- the gas-phase dissociative electron attachment e⁻ + AlBr3(NCMe) → AlBr3⁻ + MeCN, NCMe: acetonitrile: r2SCAN-D4//ωB97X-D3(BJ) (remark: not checked against measurements) 0 K thermochemical threshold energy -0.42 eV
- InGaZnO4 (space group P2/m), F on O's site next to Li on Zn's site, Ga and Zn ordered in rows, charge +2, spin 1, on the O site with 3 In and 1 Zn at a mean 2.12 Å, about C1 symmetry, nucleus: F with 1 Li at 2.04 Å and 3 In at 2.29 to 2.33 Å, part of the defect, 2.79 Å from the atom with the most spin: PBEsol on HSE06 geometries (remark: in a test radical the isotropic part was over 25% off the all-electron value) Fermi contact hyperfine constant for ¹⁹F -3.78 MHz, anisotropic ¹⁹F hyperfine constant b (A∥ = a + 2b) -3.96 MHz
- Al diffusion along the symmetrical [11̄0] tilt boundary (Σ = 3, (111) boundary plane) in face-centred cubic Cu: r2SCAN (remark: this method missed its lab check) segregation energy referenced to the solute's lowest-energy site in bulk Cu (negative values favor segregation) 0.00 eV
- Ti₂InC MAX phase: r2SCAN+SOC (remark: not checked against measurements) electron-phonon coupling constant λ 0.135, transport electron-phonon coupling constant λtr along a 0.158, transport electron-phonon coupling constant λtr along c 0.141, logarithmically averaged phonon energy ħω_log 30.9 meV
- fully H-covered Si(111) (one terminal H per top Si), C atom (in CHF2; bonded to H and 2 F, and to Si of the surface) of reacted CF2 (turned into CHF2 (with H from the slab, on Si)), surface coverage 0.87 nm⁻²: PBEsol ΔSCF on r2SCAN+rVV10 geometries (remark: other products may be lower) carbon 1s ionisation energy referred to the adsorbate-free surface's vacuum level after calibration against a single measured line 292.97 eV
- the gas-phase dissociation BH2(OiPr)⁺ → BH2 + OiPr⁺ (rearranged): ωB97M-V//ωB97X-D3(BJ) (remark: not checked against measurements) 0 K dissociation energy 1.70 eV
- bare Mo(110) surface, ordered monolayer of the thiol C11H24S (R-SH → RS* + ½ H2, R = undecyl), molecules packed at 3.58 per nm², 1 to a cell: optB88-vdW on rev-vdW-DF2 geometries (remark: not checked against measurements; noisy by about 0.05 eV) work function of the unfunctionalized surface 4.85 eV
- wurtzite GaN (space group P63mc), interstitial N next to interstitial N, in its lowest form at each charge: HSE06 (remark: not checked against measurements) minimum principal component of the elastic dipole tensor for q = 0 (positive = expansive) 15.3 eV, median of the three elastic dipole tensor eigenvalues for the defect with charge 0 (positive when the crystal tends to expand) 23.6 eV, largest eigenvalue of the defect force-dipole tensor at charge 0 (positive when the defect expands the lattice) 33.1 eV
- calcium–bromine neutral-atom pair in isolation, pair energy minus the sum of the isolated-atom energies, lowest state found: scalar-relativistic LDA (remark: not checked against measurements) interatomic potential energy U(r) at r = 0.6 Å 713.6 eV, interatomic potential energy U(r) at r = 0.7 Å 441.1 eV, interatomic potential energy U(r) at r = 0.8 Å 286.6 eV, interatomic potential energy U(r) at r = 0.9 Å 188.9 eV, interatomic potential energy U(r) at r = 1 Å 124.0 eV, interatomic potential energy U(r) at r = 1.1 Å 82.15 eV
- gaseous La(SH)2, name: bis(sulfanyl)lanthanum: CCSD(T)//ωB97X-D3(BJ) (remark: not checked against measurements) ionisation energy (vertical) 5.79 eV, AIE 5.63 eV, vertical electron affinity 1.32 eV
- single Cu adatom on W(110) with 0.25 ML Ni substituted into the top layer: transition-state theory on RPBE with r2SCAN+rVV10's prefactor (remark: not checked against measurements; the added element's arrangement is assumed) k_hop per path along the easiest direction (T = 25 °C) 1e+06 s⁻¹, k_hop per path along the easiest direction (T = 100 °C) 2e+07 s⁻¹, k_hop per path along the easiest direction (T = 250 °C) 5.8e+08 s⁻¹, k_hop per path along the easiest direction (T = 400 °C) 3.8e+09 s⁻¹
- amorphous Si₃N₄ with 4.3×10¹⁴ cm⁻² NH₂ and 4.3×10¹⁴ cm⁻² NH, reaction [C6H5S]* + MoCl5 → Cl* + [C6H5S]MoCl4 at a full inhibitor layer of benzenethiol (bound by PhSH + NH2* → C6H5S* + NH3; 3.4 per nm²), 1.16 nm² surface unit cell, gas-phase pressure of 10 Pa: transition-state theory on HSE06-D3(BJ)//r2SCAN+rVV10 (remark: not checked against measurements; its edge-sharing tetrahedra may be unusually reactive; one patch of a glass that a learned potential made; the slab has a lower form; with estimated vibrations) log10 k_des (k_des in s⁻¹) for the gaseous product at 400 °C 12.6
- fluorinated wurtzite ZnO(10-10), with 11.9 F per nm², ligand transfer F* + GaCl3 → Cl* + GaFCl2, which hands Cl to a top Zn atom (originally bonded to 4 F and 1 O), 1.34 nm² cell: r2SCAN+rVV10 (remark: the surface is metastable, as it has a lower form) zero-point correction to the activation barrier from the adsorbed state -0.01 eV, ZPE correction to the transition-state energy (vs. separated reactants) 0.03 eV, ΔZPE_ads (before reaction) 0.05 eV
- polar orthorhombic (Pca21) ZrO2 with Si on 6.25% of the cation sites and uncompensated vacancies on 1.56% of the O sites, stress-free, one quasi-random Zr30Si2O63 cell: r2SCAN (remark: not checked against measurements) lattice parameter a 5.305 Å, unit-cell dimension along the b axis 5.056 Å, unit-cell edge c 5.062 Å
- the gas-phase reaction AlCl2(NH2) → AlCl2 + NH2: PBE0-D3(BJ) (remark: not checked against measurements) BDE at 298 K 428.6 kJ/mol, entropy of reaction at 298 K and 1 bar 162 J/(mol K)
- bond scission of adsorbed NH₃ that gives NH₂* and H* on cobalt (0001): rev-vdW-DF2 (remark: this method missed its lab check) barrier height from the adsorbed reactant to the transition state 1.14 eV, saddle-point energy with respect to the gaseous reactant 0.23 eV
- gaseous MoCl5(py), py: pyridine: PBE0-D3(BJ) permanent dipole moment 7.14 D, energy of the highest-lying occupied molecular orbital -7.21 eV, computed ΔE_HOMO-LUMO 2.50 eV, ZPE 258.7 kJ/mol, S⦵(298 K) 512 J/(mol K), harmonic vibrational frequency of the most intense IR band 391 1/cm
- In-Zn-O in the amorphous phase (In:Zn at. ratio 2:1), O atom (of a hydroxyl; neighbours Zn at 1.96 Å (which has 4 O), In at 2.30 Å (5 O), In at 2.49 Å (7 O); H at 0.984 Å; 0.98 Å from the defect) at interstitial H (charge -1; as a hydroxyl; nearest metals In at 2.3 Å, Zn at 2.3 Å, In at 2.4 Å, In at 2.5 Å and In at 2.9 Å): HSE06 ΔSCF on r2SCAN geometries (remark: a learned potential made the glass; it may ionize in a larger cell; metals trap two of the electrons, and in HSE06 such forms are almost never as stable as charge +1; includes a lasting rearrangement of the glass; without the cell's charged background, about 0.2 eV higher per unit of positive charge) O 1s core-level binding energy shift relative to the O average in the defect-free film 1.02 eV
- gas-phase ion-pair formation e⁻ + SnCl2(PMe3) → SnCl(PMe3)⁺ + Cl⁻ + e⁻: PBE0-D3(BJ)//ωB97X-D3(BJ) (remark: not checked against measurements) 0 K thermochemical threshold energy 6.37 eV
- vacancy-compensated Y-doped HfO₂ in the antipolar Pbca structure, 12.5% Y on cation sites, 3.12% V_O on O sites, fully relaxed, single Hf₂₈Y₄O₆₂ SQS: r2SCAN+rVV10 (remark: not checked against measurements) total energy relative to the ferroelectric orthorhombic phase (Pca21) -5.0 meV per formula unit
- one additional Cl atom incorporated in an amorphous Ti₃₇Al₂₇C₃₆ matrix, in one cell, at the highest saddle of the easiest endless path, with nearby atoms Al 2.22, Al 2.26, Ti 2.35, Al 2.54 Å away, without zero-point energy: RPBE on rescaled r2SCAN geometries (remark: not checked against measurements; for H in metallic glasses such barriers are mostly above the measured ones; a learned potential made the glass) permeation activation energy (per atom, referenced to gas-phase Cl₂) 2.24 eV
- rhodium–lead neutral-atom pair in isolation, energies in the center-of-mass system, collision at zero impact parameter, lowest state found: scalar-relativistic MP2 (remark: not checked against measurements; lacks spin-orbit coupling, which matters here; far from CCSD(T), as second order isn't enough) minimum interatomic separation R_min in a collision at 1 eV 1.887 Å, minimum interatomic separation R_min in a collision at 3 eV 1.831 Å, minimum interatomic separation R_min in a collision at 10 eV 1.699 Å
- Pt₂Al (space group Pnma, no. 62), crystal structure from r2SCAN, cell edges b, a, c in order of increasing length: HSE06 ballistic conductance per unit area across the (111) plane 0.461 ×10¹⁵ S/m²
- polar orthorhombic (Pca21) HfO2 with Ce on 6.25% of the cation sites, (001) film at +3% biaxial strain, one quasi-random Hf30Ce2O64 cell: LDA (remark: not checked against measurements) lattice parameter a 5.356 Å, unit-cell dimension along the b axis 5.156 Å, unit-cell edge c 4.932 Å